Computed values

| Compound | Space group | Functional | Result | measured |
|---|---|---|---|---|
| orthorhombic WO2 | Pbcn, orthorhombic | r2SCAN+rVV10 | density ρ 11.05 g/cm^3; energy relative to competing phases 51 meV atom⁻¹; energy of cohesion 6.80 eV atom⁻¹; density of states at the Fermi energy 0.18 per eV per atom | WO2 (MoO2 type, monoclinic, P21/c): density = 10.82 g/cm³ (X-ray); WO2 (P21/c): cohesive energy = 6.71 eV per atom (heats of formation) |
| orthorhombic Be2VN3 | Cmc2_1, orthorhombic | r2SCAN | formation energy -1.08 eV atom⁻¹ | - |
| trigonal In2N | P-3m1, trigonal | r2SCAN | net magnetic moment μ 0.00 μB per atom | - |
| orthorhombic BaLaSiN3 | Cmce, orthorhombic | r2SCAN | formation energy -1.34 eV atom⁻¹ | - |
| tetragonal La2Cu2In | P4/mbm, tetragonal | r2SCAN | net magnetic moment μ 0.00 μB per atom | - |
| tetragonal LiSrO | P4/nmm, tetragonal | PBEsol | density ρ 3.44 g/cm^3; energy relative to competing phases 13 meV atom⁻¹; density of states at the Fermi energy 0.18 per eV per atom | - |
| Pb3Bi2Te6 | Fddd | r2SCAN+rVV10 | shear modulus 23 GPa; elastic modulus (E) 57 GPa | - |
| orthorhombic Rb2Mn3Te4 | Ibam, orthorhombic | r2SCAN+rVV10 | net magnetic moment μ 0.00 μB per atom | - |